DFT results

GeCr2SiSe6 [R3], sheet, 2 layers by rVV10 → maximum atom-resolved spin moment 2.842 μB
AlAsGa2InP3 [Pm], neutral arsenic vacancy (V_As), 32-atom supercell by PBE+D3 (remark: doubtful) → net spin magnetisation per cell 0.154 μB, maximum atom-resolved spin moment 0.043 μB